DFT results

| formula | space group | system | theory | remark | result |
|---|---|---|---|---|---|
| ordered Hf<sub>0.5</sub>Ti<sub>0.5</sub>GeSi (100) surface | C2 | 8.7 Å thick | LDA | doubtful: it includes the strain energy of another functional's geometry | specific surface energy 1.85 J/m^2 |
| 1T-HfSe<sub>2</sub> | - | isolated sheet, 4-layer | SevenNet-0+D3(BJ) (machine-learned potential) | - | energy of cleavage 0.47 J/m^2 |
| LiBi | P4/mmm | (110) surface, 9.4 Å film | r2SCAN | - | N(E) within ~0.2 eV of E<sub>F</sub> 0.489 states/eV per atom |
| TaSi<sub>3</sub>C<sub>4</sub> | P3m1 | In incorporated on the Si sublattice (site 2 of 3), sublattice concentration 1/12 | PBE | - | lattice constant a 3.205 Å; lattice constant c 10.66 Å; average distance from the dopant site to its 4 nearest neighbors 2.161 Å; ΔV/V (per-atom volumes) 3.017 % |
| zirconium tungsten carbide Zr<sub>2</sub>W<sub>2</sub>C<sub>3</sub> | R3m | Fe incorporated on the W sublattice (site 1 of 2), sublattice concentration 1/8 | WC | doubtful: it includes the strain energy of another functional's geometry | substitutional energy 1.10 eV |
| LaY4N5 | R-3m | (11-20) surface, 5.3 Å film | PBE | - | WF 2.75 eV |
| TiGe<sub>2</sub>O<sub>6</sub> (001) surface | C2 | 11.6 Å thick | PBEsol | - | specific surface energy 0.72 J/m^2 |
| BiSbSeTe<sub>2</sub> | P2/m | isolated sheet, number of layers: 1 | r2SCAN+D3(BJ) | - | CBM depth below vacuum 4.36 eV |